[r2SCAN+rVV10] Bi3CeS6 in P21/m: electron effective mass along the b axis = 0.75 m₀, conduction-band effective mass at 4° from the normal to the (001) plane = 0.77 m₀, me* at 4° from a = 3.4 m₀
[r²SCAN] LiAlSi2O6·H2O in P1: electron mass 15° off the [011] direction = 0.54 m₀, electron effective mass perpendicular to that direction = 0.52 m₀
[r2SCAN+rVV10] NdSmBr3 in C2/m: electron effective mass along the b axis = 0.82 m₀, conduction-band effective mass at 13° from the c axis = 1.9 m₀, me* (13° from a*) = 8.2 m₀
[r²SCAN] HgRb2F4 in I4/mmm: electron effective mass in the ab plane = 0.60 m₀, electron mass parallel to the c-axis = 0.76 m₀
[r2SCAN+rVV10] InY2RbSe4 in P-6m2: electron effective mass in the ab plane = 0.51 m₀, electron mass parallel to the c-axis = 12 m₀
[r2SCAN+U] Sn2CeTlBr8 in P2/m: me* along [101] = 6.9 m₀, electron mass 4° off the [10−1] direction = 45 m₀
[r2SCAN+rVV10] In2AgCsCl8 in R-3: electron effective mass in the ab plane = 0.47 m₀, electron mass parallel to the c-axis = 0.62 m₀
[r2SCAN+rVV10] C18H14N2O4 in P-1: electron mass 7° off the [1−11] direction = 9.0 m₀, electron mass 19° off the [110] direction = 21 m₀, electron mass 9° off the [011] direction = 35 m₀